First-principles data

In6W0.25Te0.75O12 in R-3, chemically disordered alloy by r²SCAN → ΔHf -1.77 eV atom⁻¹
T-yttrium tantalate, Y vacancy defect (Vac_Y) by r²SCAN with HSE06 band edges (remark: further charges may be stable) → ZPL energy for electron capture by the -2 charge state 4.79 eV, Franck–Condon relaxation energy on electron trapping by the -2 charge state 1.63 eV, avg. phonon energy (e⁻ capture at q = -2) 43 meV, HR factor S, lower limit (e⁻ capture, charge state -2) 38.1, classical energy barrier to non-radiative electron capture by the defect in charge state -2 1.53 eV, free-to-bound emission peak (radiative electron capture, initial q = -2) 3.16 eV